DFT-PBEsol predicts that Ag<sub>2</sub>Au<sub>2</sub>Sn [No. 8] has a bulk modulus K of 121 GPa.

rMS-RPBEl gives ordered NbWSe<sub>0.5</sub>Te<sub>3.5</sub> [No. 156] a density of states within about 0.4 eV of the Fermi energy of 0.505 states/eV per atom.

DFT-PBEsol predicts that InAl3P3Sb [Pm] (remark: doubtful) has a static dielectric constant ε<sub>0</sub> of 12.5.

rev-vdW-DF2 predicts that a sheet of Hf2S2SeTe [Pm] (1 layer) (remark: doubtful) has an E<sub>vac</sub> − E<sub>F</sub> of 5.22 eV.

DFT-r2SCAN predicts that Cd substituting for Au (9-fold site) in SrAu4Zn6 [P-6m2] (12.5% Cd) (remark: doubtful: the k-mesh, or the interpolation on it, may be too coarse) has a lattice constant a of 7.366 angstrom and a unit cell dimension c of 4.304 angstrom.

SevenNet-l3i5+D3(BJ) (machine-learned potential) gives BeSiSb<sub>2</sub>(110) [No. 122] (t<sub>film</sub> = 10.2 Å) a surface energy σ of 0.85 J/m^2.

DFT-HSE06 gives ordered In<sub>0.2</sub>Al<sub>0.8</sub>P<sub>0.4</sub>As<sub>0.6</sub> [No. 119] a calculated widest band gap in the vicinity of the Fermi level of 1.942 eV and a calculated highest occupied to lowest unoccupied eigenvalue gap of 1.942 eV.

DFT-PBEsol gives MnFe<sub>2</sub>Ni [No. 156] a density of states within about 0.2 eV of the Fermi energy of 1.241 states/eV per atom, a Fermi-surface average of v<sub>F</sub> of 2.623 10⁵ m/s, a spin polarization near E<sub>F</sub> of -14.02 %, a G<sub>Hill</sub> of 141.4 GPa, an E<sub>Hill</sub> of 358.1 GPa and a second-order elastic constant C<sub>11</sub> of 467.1 GPa.

DFT-PBEsol predicts that F<sub>O</sub> (site 1 of 3) in YIrO<sub>5</sub> [No. 15] (1 of 20 replaced) has a lattice constant a of 8.883 angstrom, a b-axis length of 6.468 angstrom, a unit cell dimension c of 7.403 angstrom, an avg. dopant–NN distance (2 neighbors) of 2.098 angstrom and a relative change in volume per atom of 0.990 %.

HSEsol gives Cs<sub>5</sub>CuSb<sub>2</sub>(10-10) [No. 166] (t<sub>film</sub> = 9.2 Å) (remark: doubtful: the gap is so narrow that the bands may be crossed or inverted) a calculated lowest direct band-gap energy E<sub>dir</sub> of 0.157 eV.

HISS predicts that Rb<sub>2</sub>ZrBr<sub>6</sub> [No. 87] has a calculated widest band gap in the vicinity of the Fermi level of 4.419 eV and a calculated highest occupied to lowest unoccupied eigenvalue gap of 4.419 eV.

HSEsol predicts that V<sub>2</sub>WCr<sub>3</sub>(100) [No. 65] (t<sub>film</sub> = 4.1 Å) has a density of states within about 0.2 eV of the Fermi energy of 0.840 states/eV per atom.

r²SCAN+rVV10+SOC predicts that Sc<sub>2</sub>Pd<sub>3</sub>Au<sub>4</sub> [No. 12] (remark: doubtful: it includes the strain energy of another functional's geometry) has a ΔH<sub>f</sub> of -0.72 eV atom⁻¹.

MS0 predicts that N<sub>O</sub> (site 1 of 2) in AcCd<sub>2</sub>BiO<sub>6</sub> [No. 146] (1 of 18 replaced) has a total magnetic moment per cell of 1 μ_B and a maximum site-projected spin moment of 0.558 μ_B.

DFT-r2SCAN predicts that a platinum substitutional on manganese (4-fold site) in YMn7O12 [Im-3, No. 204] (1 out of 14) (remark: not the ground state; doubtful: it includes the strain energy of another functional's geometry) has a ΔE<sub>sub</sub> of 3.45 eV.

PET-OMat-S (machine-learned potential) predicts that Ba<sub>2</sub>PN<sub>3</sub> [No. 63] has a G<sub>Hill</sub> of 40.29 GPa, an E<sub>Hill</sub> of 103.8 GPa, a VRH Poisson's ratio of 0.288, a longitudinal wave velocity of the polycrystalline aggregate of 4.999 km s⁻¹, a polycrystalline transverse sound velocity of 2.726 km s⁻¹ and an elastic Debye temperature θ<sub>D</sub> of 347.0 K.

BEEF-vdW gives A15 Ta3Au [Pm-3n] a density of states within about 0.4 eV of the Fermi energy of 1.146 states/eV per atom.

DFT-HSE06 gives Mg<sub>2</sub>V<sub>3</sub>O<sub>8</sub>(100) [No. 12] (t<sub>film</sub> = 9.8 Å) (remark: doubtful: the cell isn't fully relaxed) a calculated electronic band gap of 2.37 eV.

DFT (LDA) predicts that the (100) surface of BaCo2Si2 [I4/mmm] (7.8 Å film) has a calculated electronic band gap of 0.00 eV.

optB88-vdW gives C<sub>P</sub> in Ta<sub>4</sub>CoP [No. 124] (1 of 4 replaced) a density of states within about 0.4 eV of the Fermi energy of 0.770 states/eV per atom.

DFT-r2SCAN predicts that ordered Ba<sub>0.5</sub>Sr<sub>0.5</sub>Zn [No. 123] has a density of states within about 0.4 eV of the Fermi energy of 0.749 states/eV per atom.

DFT-HSE06 predicts that the (001) surface of SrCrO4 [I41/a] (6.1 Å film) has a calculated lowest direct band-gap energy E<sub>dir</sub> of 4.245 eV.

mTASK gives the (10-10) surface of Rb2KRhCl6 [P-3m1] (12.1 Å film) a calculated lowest direct band-gap energy E<sub>dir</sub> of 2.692 eV.

DFT-PBEsol gives Sc<sub>5</sub>NiAg<sub>4</sub>(110) [No. 123] (t<sub>film</sub> = 4.6 Å) a density of states within about 0.2 eV of the Fermi energy of 1.084 states/eV per atom.

DFT-HSE06 predicts that CsAsF<sub>4</sub>(100) [No. 5] (t<sub>film</sub> = 11.4 Å) has a mean nearest-neighbour (NN) spacing of 2.018 angstrom, a film thickness (nucleus to nucleus) of 9.948 angstrom and a shortest interatomic distance of 1.747 angstrom.

HSEsol predicts that Au<sub>3</sub>Cu<sub>7</sub>(100) [No. 12] (t<sub>film</sub> = 6.6 Å) (remark: doubtful: it includes the strain energy of another functional's geometry) has a surface energy σ of 1.54 J/m^2.

DFT-r2SCAN gives AlNbO<sub>4</sub> [No. 15] a lattice constant a of 6.283 angstrom, a b-axis length of 10.16 angstrom and a unit cell dimension c of 4.695 angstrom.

DFT (LDA) predicts that Zn substituting for In in TiVInC [P-3m1] (1 in 8) has a density of states within about 0.4 eV of the Fermi energy of 0.524 states/eV per atom.

DFT-PBEsol gives elpasolite K<sub>2</sub>NaFeF<sub>6</sub> a calculated widest band gap in the vicinity of the Fermi level of 1.501 eV and a calculated highest occupied to lowest unoccupied eigenvalue gap of 1.501 eV.

DFT-r2SCAN predicts that SrMg<sub>2</sub>In<sub>6</sub>(100) [No. 71] (t<sub>film</sub> = 6.7 Å) (remark: doubtful: the cells may differ in a second way, such as a distortion that only some of them made, so their differences needn't come from the stated change) has a surface energy σ of 0.68 J/m^2.

DFT-HSE06 gives Mg6LaCu2 [P4/mmm] (remark: doubtful: it includes the strain energy of another functional's geometry) a ΔH<sub>f</sub> of -0.09 eV atom⁻¹.

optB88-vdW gives Tl2ZrBr6 [C2/m] a ΔH<sub>f</sub> of -1.55 eV atom⁻¹.